At the r²SCAN+D3(BJ) level, ZrTiSe4Br4 [C2, no. 5] shows an atomic volume of 26.6 Å^3/atom. According to HSE06+D3, GaCl [C2/m] has an atomic volume of 28.7 Å^3/atom. According to TM, TaRhIr2 [P4/mmm, no. 123] has an atomic volume of 14.6 Å^3/atom. At the DFT (PBEsol) level, Ba2AlTaO6 [Fm-3m, no. 225] shows an E_form of -3.12 eV per atom. At the MACE-MPA-0 (machine-learned potential) level, SrNiLiGa [R3m, no. 160] shows an elastic stiffness constant C44 of 11.95 GPa, a Hill-averaged Poisson ratio of 0.298, a vL (polycrystal) of 3.844 km s⁻¹, a speed of sound (shear waves, polycrystal) of 2.061 km s⁻¹ and an elastic Debye temperature θD of 246.4 K. According to PET-MAD-S 1.6 (machine-learned potential), HfTi2Zr6Ag3 [Cmmm, no. 65] (remark: doubtful: it relaxed to a cell whose proportions differ from the given one's by over 8%) has an atomic volume of 20.8 Å^3/atom. According to PET-OMAD-S (machine-learned potential), KNaYScSe4 [P2/m, no. 10] has an E_form of -1.65 eV per atom. According to DFT (r2SCAN), KIn2F7 [Cmmm] has a conduction-band effective mass of 0.49 m_e.